Computed values

When rhombohedral Al6 O12 W1 (R-3, No. 148) is calculated with HSE06, the theoretical Eg^dir is 4.46 eV and the theoretical E_gap with SO coupling is 4.13 eV.
We ran r²SCAN on CaYB3O7 (Cmm2) and found that its mass density is 4.07 g/cm^3, its formation energy with respect to competing phases is 32 meV per atom and its cohesive energy of the solid is 6.81 eV/atom.
When a (100)-oriented orthorhombic Hf1 In2 O5 surface (Pnma, No. 62) is calculated with r²SCAN, the surface energy σ is 1.09 J/m2.
We ran HSE06 on rhombohedral B2 Be1 O6 Sn1 (R-3, No. 148) and found that its V/N is 8.4 Å³/atom.
When Ta4O7F5 (C2/m) is calculated with r²SCAN, the rms Fermi velocity is 4.09 10⁵ m/s.
We ran HSE06+D3 on SrSnS3 (Pnma) and found that its heat of formation is -1.35 eV/atom.
We ran r²SCAN on a (010)-oriented orthorhombic Al2 Mg1 Nb4 O10 surface (Pnnm, No. 58) and found that its E_vac − E_VBM is 2.09 eV.
When Re4Os4Ge13 (C2/c) is calculated with r²SCAN, the incompressibility is 203 GPa.
We ran PBEsol on monoclinic Cu21 O1 Te16 (Pm, No. 6) (wavelength: 633, thickness: 10) and found that its minimum ħω_p over polarizations is 1.67 eV, its intermediate-to-maximum principal plasma frequency ratio is 0.87, its R(633 nm) is 31 %, its LSPR quality factor −ε′/ε″ (λ = 633 nm) is 0.00, its L* is 62 and its redness (a*) is 2.
When YTaPt2Sn2 (I-42d) (compare: mixture) is calculated with PBEsol, the PBEsol equilibrium volume is 21.43 Å³/atom and the PBEsol formation energy is -0.841 eV/atom.
When orthorhombic N4 Ti1 Zn2 Zr1 (Pmc2_1, No. 26) is calculated with r²SCAN, the incompressibility is 159 GPa.
We ran HSE06 on cubic Cs2 S3 Si2 Te2 (P2_13, No. 198) and found that its theoretical band gap is 3.01 eV.
When orthorhombic H1 I3 Zr1 (Ima2, No. 46) is calculated with the Bethe-Salpeter equation (on r²SCAN's bands), the Eb^BSE (lowest singlet exciton) is 0.599 eV, the singlet–triplet exchange splitting of the lowest exciton is 234.4 meV, the oscillator strength f of the lowest-energy bright exciton, maximized over light polarization is 0.8 per nm³, the total oscillator strength of the lowest bright exciton is 0.26 per nm³, the energy spacing from the lowest singlet exciton (S1) to the first nondark one is 9 meV and the energy separation from S1 to the first bright excitonic state is 163 meV.
When orthorhombic C2 Mg3 N10 Zr9 (Cmmm, No. 65) is calculated with r²SCAN, from the optical spectrum, the free-carrier plasma frequency ωp is 4.80 eV.
When cubic Lu1 Ru2 V1 (Fm-3m, No. 225) is calculated with HSE06, the mass density is 11.39 g/cm^3 and the formation energy with respect to competing phases is 132 meV per atom.
We ran HSEsol on orthorhombic P2 Si3 Zn1 (Cmc2_1, No. 36) and found that its theoretical band gap is 1.11 eV.